Simulation summary

Crystal; Space group; Method; Result
Ga5MgO8; F-43m, #216; r2SCAN meta-GGA; "shear modulus μ 68.6 GPa; tensile modulus 183 GPa; transverse contraction ratio 0.33; density 5.58 g/cm^3; bulk modulus −V(∂P/∂V) 182 GPa; A^U 0.34"
Ba2K3O6W; P-1, #2; r2SCAN+U; average volume per atom 17.9 Å³/atom
BaPRh; Cmce, #64; r2SCAN meta-GGA; bulk modulus B_0 78 GPa
ZnPt(NH3)4(C2O4)2·4H2O; Immm, #71; r2SCAN+rVV10; average volume per atom 9.0 Å³/atom
C12H12FeO6; P21/c, #14; r2SCAN+rVV10; "VBM offset between the two spin channels 1.50 eV; CBM offset between the two spin channels 0.12 eV"
CoMn2O12P3; P-1, #2; r2SCAN+U; "C11 244 GPa; C12 111 GPa; C13 103 GPa; C22 256 GPa; C23 101 GPa; C33 206 GPa"
aluminum telluride; Cc, #9; r2SCAN+rVV10; "number of electrons in occupied 3p states per Al atom 1.8; number of electrons in occupied 5s states per Te atom 1.7; occupied Te 5s band centre relative to the VBM -11.22 eV; number of electrons in occupied 5p states per Te atom 4.4; occupied Te 5p band centre relative to the VBM -2.69 eV"
Cs3Pu2Te6Th; C2/m, #12; r2SCAN+rVV10; net magnetization 0.00 μB/atom